Simulation summary

- amorphous Nb63Si24La13 oxide: r2SCAN+rVV10 (remark: a learned potential made the glass; this method failed its lab check; its conductivities tend to be low) k$_{AF}$ (T = 600 K) 0.784 W/m·K